Simulation summary

| Formula | Case | Functional | Remark | 0 K thermochemical limit for the reaction [eV] |
|---|---|---|---|---|
| electron-attachment-induced cleavage of vapor-phase RuHF into neutral RuF and the atomic hydrogen anion | - | PBE0-D3(BJ)//ωB97X-D3(BJ) | not checked against measurements; a ground state's spin is unsure | 2.09 |
| gas-phase dissociative electron attachment e⁻ + ZnMe(GeH3) → ZnMe + GeH3⁻ | - | B2GP-PLYP-D3(BJ)//ωB97X-D3(BJ) | not checked against measurements | 1.39 |
| gas-phase dissociative electron attachment e⁻ + SeMe → Se⁻ + CH3 | - | CCSD(T)//ωB97X-D3(BJ) | not checked against measurements | 0.66 |
| the gas-phase ion-pair formation e⁻ + TaF2(OH) → TaF(OH)⁺ + F⁻ + e⁻ | - | PBE0-D3(BJ)//ωB97X-D3(BJ) | not checked against measurements | 10.52 |
| the gas-phase dissociative electron attachment e⁻ + CH3CHF2 → CHF2 + CH3⁻ | parent molecule: 1,1-difluoroethane | B2GP-PLYP-D3(BJ)//ωB97X-D3(BJ) | not checked against measurements | 4.05 |
| electron-attachment-induced cleavage of vapor-phase POF into neutral PO and the atomic fluorine anion | - | B2GP-PLYP-D3(BJ)//ωB97X-D3(BJ) | not checked against measurements | 2.16 |
| the gas-phase dissociative electron attachment e⁻ + SiH(OH)2 → SiH(OH) + OH⁻ | - | PBE0-D3(BJ)//ωB97X-D3(BJ) | not checked against measurements | 2.42 |
| gas-phase ion-pair formation e⁻ + NMe → N⁺ + CH3⁻ + e⁻ | - | CCSD(T)//ωB97X-D3(BJ) | not checked against measurements | 17.45 |
| PO⁻ + O dissociation channel of electron attachment to an isolated PO₂ molecule | - | ωB97M-V//ωB97X-D3(BJ) | not checked against measurements | 4.06 |
| gas-phase dissociative electron attachment e⁻ + Mo(NtBu)2(NH2) → Mo(NtBu)2 + NH2⁻ | - | PBE0-D3(BJ)//ωB97X-D3(BJ) | not checked against measurements; a ground state's spin is unsure | 3.44 |
| gas-phase dissociative electron attachment e⁻ + PMe2(OtBu) → PMe(OtBu) + CH3⁻ | - | ωB97M-V//ωB97X-D3(BJ) | not checked against measurements | 3.02 |
| electron-induced heterolytic dissociation RhI(CO)₃ → RhI(CO)₂⁻ + CO⁺ in the gas phase | - | ωB97M-V//ωB97X-D3(BJ) | not checked against measurements | 13.25 |
| gas-phase dissociative electron attachment e⁻ + CrCp → Cr + Cp⁻ | - | ωB97M-V//ωB97X-D3(BJ) | not checked against measurements | 0.72 |
| gas-phase dissociative electron attachment e⁻ + IrCp → Ir⁻ + Cp | - | PBE0-D3(BJ)//ωB97X-D3(BJ) | not checked against measurements | 1.50 |
| HfF₃ + F⁺ + 2e⁻ channel in the electron ionization of gas-phase HfF₄ | - | CCSD(T)//ωB97X-D3(BJ) | not checked against measurements | 24.28 |
| dissociative electron ionisation of isolated SiCl(OH)₃ (products: SiCl(OH)₂, OH⁺, 2 e⁻) | - | PBE0-D3(BJ)//ωB97X-D3(BJ) | not checked against measurements | 18.47 |
| dissociative electron ionisation of isolated Fe(CO)₃(NH₃) (products: Fe(CO)₃, NH₃⁺, 2 e⁻) | - | B2GP-PLYP-D3(BJ)//ωB97X-D3(BJ) | not checked against measurements; spin-contaminated | 10.90 |
| gas-phase dissociative ionization e⁻ + Mo(SiMe3)F5 → MoF5 + SiMe3⁺ + 2 e⁻ | - | PBE0-D3(BJ)//ωB97X-D3(BJ) | not checked against measurements; the neutral has a lower form | 7.64 |
| dissociative electron attachment to gas-phase OsI yielding I⁻ and Os | - | PBE0-D3(BJ)//ωB97X-D3(BJ) | not checked against measurements; includes a large, rough spin-orbit shift | -0.39 |
| fragmentation of gaseous Ru(PH₃) into Ru⁻ and PH₃ upon electron attachment | - | r2SCAN-D4//ωB97X-D3(BJ) | not checked against measurements; a species has a lower, rearranged form; an atom's spin-orbit lowering may be too small | 0.28 |
| electron-attachment-induced cleavage of vapor-phase CF₃CF₂CHF₂ into neutral CHF₂CFCF₃ and the atomic fluorine anion | parent molecule: 1,1,1,2,2,3,3-heptafluoropropane | B2GP-PLYP-D3(BJ)//ωB97X-D3(BJ) | not checked against measurements | 1.52 |
| the gas-phase dissociative ionization e⁻ + SiF3(OSiH3) → SiF3 + SiH3O⁺ (rearranged) + 2 e⁻ | - | CCSD(T)//ωB97X-D3(BJ) | not checked against measurements | 12.45 |
| gas-phase dissociative electron attachment e⁻ + TaO(OMe)2 → TaO(OMe) + OCH3⁻ | - | r2SCAN-D4//ωB97X-D3(BJ) | not checked against measurements | 3.60 |
| dissociative electron attachment to gas-phase PtH yielding H⁻ and Pt | - | ωB97M-V//ωB97X-D3(BJ) | not checked against measurements; a ground state's spin is unsure | 2.67 |